Simulation summary

| Formula | Space group | System | Theory | Volume [Å³ per atom] |
|---|---|---|---|---|
| ScInAl2N4 | Pm | +1.2% uniaxial strain along [010] | DFT-PBE | 12.8 |